DFT results

Within DFT-PBEsol, Bi_4/θ-TaN(0001):NH (1 ML, on the next N sites) (no chemical reaction with the support) (remark: the same calculation in r2SCAN+rVV10 missed its lab check; an idealized termination) is found to have an energy change on going from the flat-lying to the heaped or upright form of -1.62 eV.